First-principles data

According to r2SCAN+rVV10, the band of the bend of CH bonded to three C (mixed with the motion of the slab's own bonds; 10 modes per cell) at the reacting site before the step C-H* + MoO2Cl2 → C-MoO2Cl* + HCl on H/diamond(111) (one H on each outermost C) (slab model with a cell area of 0.9 nm²) has an intensity-weighted band center in the harmonic approximation of 1251 cm^-1 and a ν̃_harm with H replaced by ²H of 1038 cm^-1. At the r2SCAN-D4//ωB97X-D3(BJ) level, the gas-phase dissociation ZnEt2(NHMe2) → ZnEt2 + HNMe2 (remark: not checked against measurements) shows a D_0 of 0.46 eV. According to PBEsol on r2SCAN+rVV10 geometries, tetragonal (P4mm) PbTiO₃(001) sandwiched between short-circuited Pt(001) electrodes (25 cation planes thick, ending in TiO2, fcc Pt strained to fit the film, abrupt single-domain model) (remark: the same calculation in HSE06 missed its lab check; a band edge may be pinned at the Fermi level) has an n-type SBH (polarization away from the interface) of 0.70 eV, an electron SBH at the interface on the head side of the polarization vector of 0.27 eV, a depth of the valence-band maximum below the electrode Fermi level (P away from the interface) of 0.99 eV and a φBp at the interface where P points from the film into the electrode of 1.43 eV. According to r²SCAN, an O atom (bonded to 2 In and 2 Ga; 3.59 Å from the defect) at an O vacancy holding one H (charge +1; as H on metal; the missing O was bonded to 2 In, 1 Ga and 1 Zn; nearest metals In at 2.1 Å, In at 2.3 Å, Ga at 2.3 Å, Zn at 3.0 Å and Zn at 3.4 Å) in a-In–Ga–Zn–O with cation ratio In:Ga:Zn = 2:1:3 (remark: such values missed their lab check; a learned potential made the glass; the sign means little, as η is near 1) has an oxygen-17 quadrupolar coupling C_Q of -1.59 MHz and an asymmetry parameter η of the electric field gradient tensor of 0.98. At the PW6B95-D3(BJ)//ωB97X-D3(BJ) level, an intermediate in the gas-phase exchange of ligands between MoO₂Br₂ and BCl₃ to give MoO₂BrCl and BBrCl₂ (singlet state, old and new bonds both present) (remark: not checked against measurements) shows a ΔH_298 with respect to the isolated reactants of 42.5 kJ mol⁻¹. At the one-shot HSE06 on r2SCAN+rVV10 orbitals and geometries level, an unsupported 6-cation-layer slab model of the (112̄0) surface of α-Al₂O₃ (corundum, R3̄c) (orientation given for a 4.8 × 4.8 × 13.0 Å bulk cell, each surface carrying 2 adsorbed HF per 36 Å²) (remark: this method missed its lab check; sensitive to the arrangement of H; the k-mesh can miss a band edge) shows a depth of the bulk valence band maximum below the average of the two surface vacuum levels of 8.88 eV. According to LAK ΔSCF on r2SCAN geometries, an O atom (of a hydroxyl; neighbours Ga at 1.95 Å (which has 4 O), Zn at 2.02 Å (4 O), Zn at 2.25 Å (5 O); H at 0.979 Å; 0.98 Å from the defect) at interstitial H (charge -1; as a hydroxyl; nearest metals Ga at 2.3 Å, Zn at 2.5 Å, Zn at 2.5 Å, Zn at 2.5 Å and Ga at 2.6 Å) in a-In–Ga–Zn–O with cation ratio In:Ga:Zn = 4:2:3 (remark: a learned potential made the glass; it may ionize in a larger cell; metals trap two of the electrons, and in HSE06 such forms are almost never as stable as charge +1; without the cell's charged background, about 0.2 eV higher per unit of positive charge) has an O 1s XPS binding energy shift vs. the mean over O atoms in the defect-free film of 2.00 eV. At the ωB97M-V/SMD//B3LYP-D4 with 12 explicit outer waters level, the deprotonation of [Ce(H₃SiO₄)(H₂O)₇]²⁺ in water to give [Ce(H₃SiO₄)(OH)(H₂O)₆]⁺ and H⁺ (ligand, in any protonation state: silicate) (remark: this method missed its lab check; the method's mean absolute error on like measurements is 1.6 log units) shows an acid dissociation constant (pKa) at 25 °C of 10.9 and a standard Gibbs energy of reaction (ΔrG°) at 25 °C of 62.1 kJ mol⁻¹. At the transition-state theory on HSE06-D3(BJ)//r2SCAN+rVV10 level, the reaction Si-H* + Hf(NMe2)4 → Si-Hf(NMe2)3* + HNMe2 (Hf(NMe2)4 = tetrakis(dimethylamido)hafnium) on (2×1)-reconstructed Si₀.₅Ge₀.₅(100) with each dimer atom capped by one H (supercell area 1.22 nm², p_gas = 10 Pa) (remark: r2SCAN+rVV10 missed its lab check on sticking probabilities; a lower path may exist; one random arrangement of the alloy; with estimated vibrations) shows a log10 of net reaction events per site per second at 150 °C, disregarding competing reactions of 0.0, a log10 of net reaction events per site per second at 250 °C, disregarding competing reactions of -0.5, a log10 of net reaction events per site per second at 350 °C, disregarding competing reactions of -0.8 and a log10 of net reaction events per site per second at 450 °C, disregarding competing reactions of -1.0. At the ωB97M-V//ωB97X-D3(BJ) level, the gas-phase dissociation AlMe(OMe)⁻ → AlMe + OCH3⁻ (remark: not checked against measurements) shows a 0 K dissociation energy of 2.88 eV. According to transition-state theory on RPBE with r2SCAN+rVV10's prefactor, an isolated Mo adatom on Mo(110) with in-surface Sn at a concentration of 1/4 ML (remark: not checked against measurements; the added element's arrangement is assumed; the prefactor is assumed, and may be tenfold off) has a rate constant kex(25 °C) per path for exchange with a surface atom of 1.7e-19 s⁻¹, a rate constant kex(100 °C) per path for exchange with a surface atom of 3.5e-13 s⁻¹, a rate constant kex(250 °C) per path for exchange with a surface atom of 5.3e-06 s⁻¹ and a rate constant kex(400 °C) per path for exchange with a surface atom of 0.051 s⁻¹. According to rev-vdW-DF2, the reaction Co(CH3CH(CH2)NC(CH3)NCH(CH3)CH3)(iPr-amd)* → Co(iPr-amd)* + CH3CH(CH2)NC(CH3)NCH(CH3)CH3* on Al/Co-terminated CoAl(110) (iPr-amd: N,N'-diisopropylacetamidinate) (remark: the program warned about an electronic state) has a stretched Co-N bond length in the TS geometry (bond breaking) of 2.42 Å, a ν‡ (magnitude of the imaginary frequency, fixed slab) of 110 cm^-1, a net atomic Bader charges summed over the adsorbate in the transition state of -2.24 e and a zero-point energy contribution to the forward activation barrier of -0.03 eV. According to PBEsol on r2SCAN+rVV10 geometries, the layered Ruddlesden-Popper perovskite Sr₄Ti₃O₁₀ ((001) film at -2% biaxial strain, space group Cmce, the ideal Ruddlesden-Popper cell's axes a ≤ b) (remark: not checked against measurements) has a mean Z*aa(O) of -3.18 e, an average Z*bb(O) of -3.18 e and a ⟨Z*cc⟩ of O of -2.84 e. At the LDA level, the tetragonal (P42/nmc) phase of Hf₀.₅Zr₀.₅O₂ doped with Sr on 3.12% of cation sites, with 1.56% of the O sites vacant for charge compensation (+2% biaxial strain relative to the polar phase's (111) plane, lowest-energy orientation for this phase, one Zr₁₆Hf₁₅SrO₆₃ SQS cell) (remark: not checked against measurements; the tetragonal cell is distorted, and is tetragonal only on average) shows a smallest of the three pseudocubic lattice parameters of 5.063 Å, a second-longest pseudocubic lattice parameter of 5.069 Å and a long-axis lattice parameter of the pseudocubic cell of 5.155 Å. According to ωB97M-V//ωB97X-D3(BJ), gaseous CH3CCl3 (name: 1,1,1-trichloroethane) has an ionization energy without geometry relaxation of 11.14 eV. According to HSE06 ΔSCF, an O atom (bonded to 2 Si at 1.62 Å with an angle of 135°; 2.0 Å from the defect's centre; 3.0 Å into the amorphous SiO2 from the interface) at a Si dangling bond (backed by three O) with added F (charge 0; 3.9 Å into the amorphous SiO2 from the interface) in a stack of SiO2 on Si(001) (model 3) (remark: atoms' shifts narrowly missed their lab check; one small model of the interface) has an O 1s core-electron binding energy shift (ΔCEBE), zeroed at the interior average of the amorphous SiO₂ film without the defect of 0.08 eV.